DFT results

r2SCAN predicts that SbTiNbO<sub>6</sub> (P-1) ((001) in-plane biaxial strain of -1%) has a hole effective mass (harmonic mean over directions) of 1.140 m_e, an energy relative to the unstrained structure of 2.031 meV per atom and a mean in-plane stress σ<sub>∥</sub> (positive = tensile) of -2.427 GPa.